First-principles data

- amorphous SiO2 with 4.1×10¹⁴ OH/cm², SiCl4 adsorbed, surface cell area 1.45 nm², p = 10 Pa: transition-state theory on r²SCAN+rVV10 (remark: not checked against measurements; one patch of a glass that a learned potential made; the reference surface relaxed to a lower form; the slab has a lower form) log10(equilibrium coverage) of the molecularly adsorbed species at 250 °C, as a fraction of sites and with reactions neglected -6.9